Simulation summary

r2SCAN predicts that Sn<sub>4</sub>Cd<sub>4</sub>S<sub>4</sub>Te<sub>3</sub>Se (space group Fmm2) (remark: doubtful: the cell and its end members may not have kept one structure) has a ΔE<sub>mix</sub> vs. Pmmn SnCdSSe and Pmmn SnCdSTe of 0.029 meV atom⁻¹.